Calculated properties

formula & case & functional & remark & result \\
\hline
CdI2-type HfS2 & Y on the Hf site & DD-RSH-CAM & - & dNN(Y–S) at q = -1 2.66 Å; off-centre displacement of the Y atom at charge -1 0.00 Å \\
Y_W–V_S complex in free-standing monolayer 2H-WS2 & - & DFT-HSE06 & such sites, shapes and spins missed their lab check & minimum Y–S distance for defect charge +1 2.56 Å; Bader charge of the Y atom in charge state +1 1.79 e; minimum Y–S distance for defect charge 0 2.59 Å; Bader charge of the Y atom in charge state 0 1.76 e; minimum Y–S distance for defect charge -1 2.59 Å; Bader charge of the Y atom in charge state -1 1.75 e \\
Y on Mo's site beside a vacancy of S in free-standing monolayer 2H-MoS2 & - & DFT-HSE06 & such sites, shapes and spins missed their lab check & minimum Y–S distance for defect charge -2 2.57 Å; Bader charge of the Y atom in charge state -2 1.75 e \\